Y4CuIn [#11], (001)-oriented surface, 8.4 Å thin film by r²SCAN → DOS near EF (about ±0.2 eV) 0.816 states/eV per atom